actinium zinc oxide Ac2ZnO4 [P4_2/ncm] by hybrid DFT (HSE06) => computed minimum direct band gap 3.10 eV, computed band gap in the presence of spin-orbit coupling 3.12 eV, D_calc 9.24 g/cm³, energy above the lowest-energy combination of other phases 48 meV per atom
Ti6GaC5Sb [P-3m1] by DFT (r2SCAN) => D_calc 5.36 g/cm³, energy above the lowest-energy combination of other phases 27 meV per atom, cohesive energy per atom 6.36 eV/atom, N(EF) 0.24 per eV per atom
calcium yttrium telluride CaY2Te4 [Pnma], (110)-oriented surface by r²SCAN+rVV10 (remark: perhaps lowered by a distortion) => surface energy σ 0.45 J m⁻²
Sr4GeTe2 [Pbam] by r²SCAN+rVV10 => compression modulus 29 GPa
zirconium carbide Zr3C2 [R-3m], (0001)-oriented surface by r²SCAN+rVV10 => work function φ 4.62 eV
Cs2GeCl4 [C2/m], (201)-oriented surface by r²SCAN+rVV10 => surface energy σ 0.19 J m⁻²
Co2SiP [C2/m], (010) surface, no spin by DFT (r2SCAN) => work function φ 5.16 eV
KTi20O8N16 [P-3m1] by DFT (r2SCAN) => shear modulus μ 57 GPa, Young's modulus E 144 GPa